Al0.625Ga0.375N/AlN heterojunction, (0001) orientation, at the in-plane lattice constant of GaN by HSE06+SOC (remark: this method failed a lab check: barrier for holes) → VBO (Al0.625Ga0.375N relative to AlN) 0.152 eV